At the PBEsol level, a W_{Ti} center in Ti3Ir2Sn3 [P-62m] (1 out of 9) shows a substitution energy of 2.0 eV.
According to r²SCAN, Si4CGe3(11-20) [P3m1] (5.5 Å thick) has a work function of 5.0 eV.
At the HSE06 level, RuCo2Ni(11-20) [R3m] (5.1 Å thick) (remark: doubtful: it includes the strain energy of another functional's geometry) shows a surface energy of 2.1 J/m².
At the PBEsol level, CuAuInAlTe4 [I-4] shows a volume of 30 Å³ per atom.
At the r²SCAN level, a Hg_{Zn} center in ZnAu2F8 [P2_1/c] (1 out of 4) shows a computed widest gap near the Fermi level of 2.292 eV and a computed gap between filled and empty levels of 2.292 eV.
At the vdW-DF level, Sr2IrZn(11-20) [R3m] (10.8 Å thick) shows a density of states within about 0.2 eV of the Fermi level of 0.638 states/eV per atom.
At the BEEF-vdW level, Sc3InTi2Zn2N2 [Fmmm] shows a computed band gap of 0.0 eV.
At the vdW-DF3-opt2 level, a neutral Sc_{Zn} center (12-fold site) in ScZn2 [P6_3/mmc] (36-atom supercell) shows a density of states within about 0.4 eV of the Fermi level of 0.882 states/eV per atom.
At the optB88-vdW level, a Sc_{Ta} center in Ta2VRh [P4_2/mmc] (1 out of 16) shows a density of states within about 0.4 eV of the Fermi level of 0.876 states/eV per atom.
According to r²SCAN, Bi2InS4I [C2/m] has a lattice constant a of 12.72 Å, a lattice constant b of 3.955 Å and a lattice constant c of 9.881 Å.
According to HSE06, a neutral V_{Co} center in Nb2RhCo2 [P4/mbm] (30 atoms per supercell, pure elements as reference) (remark: doubtful: it includes the strain energy of another functional's geometry) has a defect formation energy of 0.6 eV.
At the WC level, a Cu_{Mo} center (site 2 of 2) in β′-molybdenum trioxide (1 out of 8) shows a net spin moment of the cell of 5 μB and a largest spin moment on one atom of 1.216 μB.
According to r2SCAN+D3(BJ)-ATM, Mg2CdZnO4(100) [I-42m] (9.4 Å thick) has an electron affinity of 6.0 eV.
At the EAM (force field) level, Pd5PtPb14 [I4mm] shows a volume of 27 Å³ per atom.
According to PET-OMat-S (machine-learned potential), K2Sb2STeSe2 [P1] has a transverse speed of sound in a polycrystal of 1.369 km/s and an elastic Debye temperature of 137.4 K.
At the r²SCAN level, HfPTe [Immm] shows a density of states within about 0.2 eV of the Fermi level of 0.090 states/eV per atom.
At the r²SCAN level, CsO3Br [R3m] shows a computed smallest direct gap of 4.593 eV.
At the PBEsol level, a neutral V_{In} center in In3Al3PAs5 [R3] (24 atoms per supercell, pure elements as reference) shows a defect formation energy of 3.4 eV.
At the MACE-MPA-0 (machine-learned potential) level, a S_{O} center (next to 2 Bi and 1 In) in InBiO4 [Cmmm] (1 out of 16) shows a substitution energy of 2.5 eV.
According to PET-OMat-S (machine-learned potential), CoPdNi2(100) [I-4m2] (7.1 Å thick) has a surface energy of 2.1 J/m².
According to r²SCAN, a neutral V_{Fe} center in Fe4Pt5Ni4 [P-1] (26 atoms per supercell, pure elements as reference) has a defect formation energy of 1.6 eV.
According to HSE06, chrome carbide(0001) [R-3c] (9.1 Å thick) (remark: doubtful: it includes the strain energy of another functional's geometry) has a surface energy of 2.7 J/m².
At the rVV10 level, a 2D form of Nb2TiSe6 [C2/m] (1-layer) shows a work function of 5.1 eV.
At the LDA level, MnNi3Te4 [P-43m] (remark: not the ground state) shows a density of states within about 0.4 eV of the Fermi level of 0.843 states/eV per atom, a spin polarisation near the Fermi level of 7.42 % and a largest spin moment on one atom of 3.202 μB.